{"compound": "SiC", "space_group": "P63mc", "system": "interstitial H at the Si core of the basal 30° Shockley partial, 4H polytype, Burgers vector 1/3⟨1-100⟩, line along ⟨11-20⟩, glide plane (0001), core structure: glide set, with its core atoms paired along the line, one defect per 12.3 Å of line", "method": "r²SCAN", "nearest-neighbor distance of H at the dislocation core, charge state +1 [Å]": 1.5, "Loewdin partial charge of the hydrogen atom at the dislocation core, for overall defect charge +1 [e]": -0.18, "lowest-energy site to core center distance (q = +1) [Å]": 0.4, "excess Voronoi volume, in the undecorated dislocation core, of the lowest-energy site for defect charge +1 [%]": 2.4}
{"compound": "anatase TiO2", "space_group": "I41/amd", "system": "N on O's site next to interstitial H, charge 0", "method": "r²SCAN", "⟨q_Bader⟩ over 2 O atoms at 3.3 Å from the defect centre [e]": -1.17, "Ti Bader charge (one atom, 3.5 Å from the defect center) [e]": 2.32}